DFT results

Q: What does DFT (r2SCAN) give for N on S's site next to Re on Mo's site in 2H-MoS2 (space group P63/mmc) (2H polytype, at the measured lattice, charge 0, Cs symmetry, local vibrational mode: the 3rd highest of 4)?
A: The mode frequency (harmonic) is 546 cm^-1 and the ν̃_harm (¹⁴N → ¹⁵N at the defect's N) is 529 cm^-1.

Task: estimate the PBEsol on r2SCAN geometries result for an added Si atom in a-W39Si23N38 (initially placed in the largest voids and relaxed, averaged over sites) (remark: not checked against measurements; a learned potential made the glass; the glass settled further at some sites).
Answer: E_sol vs. bulk Si -0.51 eV

Task: estimate the harmonic transition-state theory on RPBE//rev-vdW-DF2 result for the reaction H2O* + I* → HI* + OH* on Mo(110) precovered with 6.2 I per nm² (1.12 nm² cell) (remark: the path may rise further; only an estimate, as no saddle converged).
Answer: base-10 logarithm of the per-site forward rate constant in s⁻¹ at 200 °C and unit coverages 2.1, base-10 logarithm of the per-site forward rate constant in s⁻¹ at 300 °C and unit coverages 4.0, base-10 logarithm of the per-site forward rate constant in s⁻¹ at 400 °C and unit coverages 5.3 and log₁₀(k_−1/s⁻¹), reverse step, per site with θ = 1 for each reacting adsorbate, T = 300 °C 13.1

Q: What does r2SCAN+rVV10 on rescaled r2SCAN geometries give for interstitial boron (B_{i}) diffusion in tantalum hemicarbide (space group P-3m1, trigonal) (remark: not checked against measurements; a lower path may have been missed)?
A: The classical (001) in-plane migration barrier (no ZPE) is 3.77 eV and the diffusion barrier in the (001) plane with r2SCAN zero-point correction is 3.73 eV.

Task: estimate the BEEF-vdW on rescaled rev-vdW-DF2 geometries result for one magnesium atom replacing a host atom 1.7 Å beneath the (100) face of ferromagnetic nickel (remark: the same calculation in rev-vdW-DF2 missed its lab check on pure metals).
Answer: E_sub (Mg from Mg(s), Ni to FM Ni(s)) -0.19 eV and seg. energy (ref. like site at depth 5.2 Å, negative favors this site) 0.02 eV

Task: estimate the harmonic transition-state theory on r2SCAN+rVV10//rev-vdW-DF2 result for the reaction Al(C2H5)2(Cp)* → Al(C2H5)2* + (Cp)* on Al-terminated NiAl(100) (remark: the same calculation in rev-vdW-DF2 missed its lab check on barriers; no saddle was found on the path).
Answer: log₁₀(k_−1/s⁻¹), reverse step, per site with θ = 1 for each reacting adsorbate, T = 300 °C 5.7 and reactive sticking coefficient at 300 °C (log10) 0.0

Q: What does DFT (PBEsol) give for the band of the bend of OH bonded to Si (mixed with the Si-O stretch of OH bonded to Si; motion of the slab's own bonds; the lower in wavenumber of 2 such; one mode per cell) at the reacting site before the step O-SiMe3* + AlCl3 → O-AlCl2* + SiMe3Cl (earlier: SiMe3(NMe2) binds at O-H and loses NMe2 as HNMe2) on (101)-oriented alpha-cristobalite SiO2 with 4.9 Q3 Si-OH surface sites per nm² (1.6 nm² surface cell) (remark: not checked against measurements; rough, from few k-points)?
A: The total in-plane IR intensity per cell (both components added) is 190 km/mol.

Q: What does hybrid DFT (HSE06) give for copper substituting for gallium near the interface of amorphous Al2O3 on amorphous InGaZnO4 (within non-crystalline InGaZnO4, 1.9 Å from interface no. 1) (remark: one site in one model; a metastable level; includes a wider rearrangement of the stack; its depth differs with its charge)?
A: The +1/0 CTL referenced to the VBM of amorphous InGaZnO4 is 1.21 eV.

Q: What does DFT (r2SCAN) give for an N vacancy near the interface of pseudomorphic Al0.5Ga0.5N on GaN(0001) (1.5 Å into the Al0.5Ga0.5N from interface 2, the N face, (000-1), of GaN against Al0.5Ga0.5N, at a site bonded to 2 Al + 2 Ga) (remark: one site in one model; one charge is only metastable; the same calculation in HSE06 missed its lab check)?
A: The Fermi level position above the GaN VBM where the stable charge state changes between +3 and +2 is -0.12 eV, the Fermi level position above the GaN VBM where the stable charge state changes between +3 and +1 is -0.13 eV, the Fermi level position above the GaN VBM where the stable charge state changes between +2 and +1 is -0.14 eV, the Fermi level position above the GaN VBM where the stable charge state changes between +1 and 0 is 2.53 eV and the Fermi level position above the GaN VBM where the stable charge state changes between 0 and -1 is 2.89 eV.

Task: estimate the RPBE on r2SCAN geometries result for vacancy-mediated migration of antimony in Mo3Al (space group Pm-3n, cubic) (starting from an Sb_Mo–V_Mo pair, whose minimum-energy arrangement puts Sb on the Al sublattice) (remark: the same calculation in r2SCAN missed its lab check; an upper bound).
Answer: Q at fixed vacancy concentration 1.86 eV

Task: estimate the r2SCAN on r2SCAN+rVV10 geometries result for Sb-substituted 2H-MoSe2 (P63/mmc, 2.08% of Se replaced, N_Sb = 6.7×10²⁰ cm⁻³) (layered bulk, periodic dopants (q = 0), undoped r2SCAN+rVV10 cell, w/o SOC) (remark: the same calculation in HSE06 missed its lab check).
Answer: calculated bandgap shift upon doping, measured between the host-like band edges -0.045 eV

Q: What does r2SCAN+rVV10 give for a surface N atom (bonded to 5 Ta, and to Si of the adsorbate; 0.5 Å below the adsorbate-free surface's top heavy atom) beside intact adsorbed trisilylamine on bare, distorted (100) surface of cubic TaN (surface coverage 0.65 nm⁻²) (remark: the thin slab distorts; the surface is metastable, as it has a lower form; at best metastable, as a reacted form is lower; a bond of the surface opens)?
A: The shortest N–Ta bond length is 2.28 Å, the d_max(N–Ta) is 2.40 Å and the N–Si bond length to the adsorbate is 1.76 Å.

Task: estimate the DFT (r2SCAN) result for ZnS, layered hexagonal, buckling suppressed by constraint, Mg dopant on 33.3% of cation sites (fully relaxed, single Zn32Mg16S48 SQS) (remark: the same calculation in HSE06 missed its lab check).
Answer: calculated E_gap (counting any defect levels) 2.2 eV

Q: What does PBEsol on HSE06 geometries give for N on O's site next to a vacancy of Al in θ-Al2O3 (space group C2/m) (charge +3, spin 1/2, on the Al site with 4 O at a mean 1.77 Å and the O site with 3 Al at a mean 1.83 Å, about Cs symmetry, nucleus: O with 4 Al at 1.82 to 2.03 Å, 3.23 Å from the atom with the most spin)?
A: The ¹⁷O Fermi contact term is -2.76 MHz, the ¹⁷O anisotropic hfi parameter (A∥ − a)/2 is -1.13 MHz, the electric quadrupole interaction constant eQV_zz/h of O-17 is -0.88 MHz and the net unpaired spin inside the atomic Voronoi polyhedron is 0.005 electrons.

Task: estimate the ωB97X-D3(BJ) result for the gas-phase oxidative addition Rh(C2H4)2(acac) + N2H4 → Rh(C2H4)2(acac)(NH2)2 (acac: acetylacetonate).
Answer: first reactant's Hirshfeld charge on rhodium 0.36 e, reactive nitrogen–nitrogen bond length in the second reactant 1.42 Å, MBO(N–N) for the reacting bond in the second reactant 1.08 and Hirshfeld charge of the reacting N atom in the second reactant -0.23 e

Task: estimate the RPBE on r2SCAN geometries result for a rhodium dopant on a silicon site (RhSi) in ruthenium monosilicide (space group Pm-3m, cubic) (remark: not checked against measurements).
Answer: dissolution energy of Rh with elemental bulk Rh and Si as reference states 1.96 eV

Q: What does DFT (r2SCAN) give for a nitrogen–silicon defect pair (NO–SiHf) in o-hafnium oxide (space group Pca21, orthorhombic) (charge +3, at a 3-fold site of O, C1 symmetry, atom: the defect's Si, with 4 O and 1 N as neighbours)?
A: The largest wavenumber from the one-atom partial Hessian (rest of the lattice frozen) is 632 cm^-1, the Einstein-oscillator wavenumber ν̃_E for one atom vibrating along its second-stiffest axis in an otherwise rigid lattice is 548 cm^-1 and the Einstein wavenumber along the softest principal axis (all other atoms fixed) is 471 cm^-1.

Task: estimate the HSE06 on r2SCAN geometries result for an In atom (bonded to 5 O; to 6 O without the defect; 2.47 Å from the defect) at an O vacancy (charge +2; the missing O was bonded to 1 In and 2 Ga; nearest metals Ga at 2.0 Å, Ga at 2.3 Å, In at 2.5 Å, Ga at 2.9 Å and Ga at 3.1 Å) in a-InGaO (In:Ga = 1:2) (remark: such values missed their lab check, which had only other elements; a learned potential made the glass).
Answer: ¹¹⁵In quadrupolar coupling constant C_Q -219 MHz

Q: What does B3LYP-D4/C-PCM give for the aqueous cleavage of the Ti-N bond of Ti(NH2)3-NHTi(NH2)3 (a cluster model of a nitrogen-rich nitride of Ti) by HCl (3 further explicit waters, etchant at 1 mol/L, its parts already together, direct path with no adduct) (remark: this method missed its lab check; the metal has fewer neighbors than in many solids, so may react far more easily than its film; the metal may hold too few waters; ωB97M-V's barriers on metals are below measured ones; forms with a further bridge, which can be much lower, were left out)?
A: The free energy difference at 25 °C between the two points that fix the ωB97M-V barrier (upper minus lower) is 56.5 kJ/mol.

Task: estimate the transition-state theory on RPBE//r2SCAN+rVV10 result for the etch step (*Ge)(*GeH)Ge(OH)2 + H2O(g) → (*Ge)Ge(OH)3 + *GeH2 (H2O breaking the Ge-Ge chain bond; once the site has reacted with 1 H2O) on H-terminated Ge(110) (one H per surface Ge atom) (cell area 1.36 nm²) (remark: r2SCAN+rVV10 missed its lab check on barriers).
Answer: log10(r/s⁻¹) for barrier crossing per vacant site from the gas at 1 Torr and 25 °C -26.6, log10(r/s⁻¹) for barrier crossing per vacant site from the gas at 1 Torr and 250 °C -14.2, log10(r/s⁻¹) for barrier crossing per vacant site from the gas at 1 Torr and 600 °C -7.5 and log base 10 of the per-second reaction rate constant of the adsorbed species at 25 °C -18.3

Task: estimate the DD-PBE0 on HSE06 geometries result for a magnesium–carbon defect pair (Mg_{C}–C_{i}) in cubic diamond (carbon) (charge -1, spin 1/2, about Cs symmetry, nucleus: C with 3 C at 1.34 to 1.41 Å, part of the defect and with the most spin).
Answer: A_iso(¹³C) 77.4 MHz, axial component b of the carbon-13 hyperfine tensor (A∥ = a + 2b) 79.1 MHz and net unpaired spin inside the atomic Voronoi polyhedron 0.652 electrons

Task: estimate the rev-vdW-DF2 result for CH2CHC* → CHCHC* + H* on Al/Cu-terminated η2-CuAl(001) (axes b < c < a) (remark: this method missed its lab check).
Answer: forward activation barrier from the adsorbed reactant 1.43 eV

Q: What does rev-vdW-DF2 give for SiHCl3 adsorbed on Si-terminated IrSi(011) (axes b < a < c) precovered with 19.1 Ir per nm² (supercell area of 1.57 nm²) (remark: this method missed its lab check on clean surfaces; the surface itself rearranges; it may split as it lands)?
A: The adsorption energy E_ads (negative = bound) is -0.72 eV.

Task: estimate the r2SCAN molecular dynamics result for the recoil ejection of Br from the surface of clean Si(100)-p(2×2) buckled-dimer surface after addition of 6.8 HBr per nm² (PKA: outermost Br with 1 Br–Si bond to the surface, direction: outward normal, cell: 1.18 nm², temperature: 0 K) (remark: not checked against measurements).
Answer: estimated outward kinetic energy Ek retained by Br2(SiH) after ejection by a recoil of 4.226 eV 0.09 eV, estimated outward kinetic energy Ek retained by Br2(SiH) after ejection by a recoil of 4.458 eV 0.10 eV, estimated outward kinetic energy Ek retained by Br2(SiH) after ejection by a recoil of 5.056 eV 0.57 eV and estimated outward kinetic energy Ek retained by Br2(SiH) after ejection by a recoil of 5.694 eV 0.97 eV